Compound; Symmetry; System; Method; Remark; Result
Cu₄La₄O₄SSe₃; P4mm; Sᵢ× center, 32-atom host supercell; DFT-r2SCAN; -; "computed width of the largest electronic gap close to EF 1.336 eV; computed highest occupied to lowest unoccupied eigenvalue gap 1.336 eV"
HfTaSSe3; Pm; -; PET-OMAD-S (machine-learned potential); doubtful: it includes the strain energy of another functional's geometry; heat of formation -1.12 eV atom⁻¹